r2SCAN+U run on BiMn3(BO3)4 (C2), T/K = 600 finished: intragranular κ_lat along the a axis (grain size 100 nm) = 2.5 W/m·K, b-axis lattice thermal conductivity of a single 100 nm grain = 3.0 W/m·K, phonon thermal conductivity in the c direction inside one 100 nm grain = 1.5 W/m·K
r2SCAN run on Cu2CdSnS4 (copper cadmium tin sulfide) (Pmn2_1), T/K = 300 finished: intragranular κ_lat along the a axis (grain size 100 nm) = 3.0 W/m·K, b-axis lattice thermal conductivity of a single 100 nm grain = 2.1 W/m·K, phonon thermal conductivity in the c direction inside one 100 nm grain = 2.6 W/m·K
r2SCAN run on CaTeO3 (P21), at 300 K finished: intragranular κ_lat along the a axis (grain size 100 nm) = 0.58 W/m·K, b-axis lattice thermal conductivity of a single 100 nm grain = 1.1 W/m·K, phonon thermal conductivity in the c direction inside one 100 nm grain = 1.0 W/m·K
r2SCAN run on GaF3 (gallium fluoride) (Cmcm), T/K = 600 finished: intragranular κ_lat along the a axis (grain size 100 nm) = 2.5 W/m·K, b-axis lattice thermal conductivity of a single 100 nm grain = 2.3 W/m·K, phonon thermal conductivity in the c direction inside one 100 nm grain = 3.1 W/m·K
r2SCAN run on Ba2Ag(PO4)2 (C2/m), at 600 K finished: intragranular κ_lat along the a axis (grain size 100 nm) = 1.3 W/m·K, b-axis lattice thermal conductivity of a single 100 nm grain = 1.5 W/m·K, phonon thermal conductivity in the c direction inside one 100 nm grain = 1.1 W/m·K
r2SCAN+U run on CaNi2F6 (P-31m), at 300 K finished: intragranular κ_lat along the a axis (grain size 100 nm) = 6.4 W/m·K, b-axis lattice thermal conductivity of a single 100 nm grain = 6.4 W/m·K, phonon thermal conductivity in the c direction inside one 100 nm grain = 4.1 W/m·K
r2SCAN+rVV10 run on Ba2GeSe4 (Ama2), T/K = 600 finished: intragranular κ_lat along the a axis (grain size 100 nm) = 0.32 W/m·K, b-axis lattice thermal conductivity of a single 100 nm grain = 0.29 W/m·K, phonon thermal conductivity in the c direction inside one 100 nm grain = 0.33 W/m·K
r2SCAN run on Sr3In(BO3)3 (R-3), T/K = 600 finished: intragranular κ_lat along the a axis (grain size 100 nm) = 1.0 W/m·K, b-axis lattice thermal conductivity of a single 100 nm grain = 1.0 W/m·K, phonon thermal conductivity in the c direction inside one 100 nm grain = 1.3 W/m·K